Crystal & Space group & Theory & Shear modulus (VRH average) [GPa] & Isotropic Young's modulus in the Voigt–Reuss–Hill (VRH) scheme [GPa] & Elastic stiffness c11 [GPa] & Elastic stiffness c12 [GPa] & Elastic stiffness c13 [GPa] \\
\hline
Ga2In4P3As3 & P-4m2, #115 & DFT (PBEsol) & 33.42 & 85.55 & 115.9 & 27.88 & 49.71 \\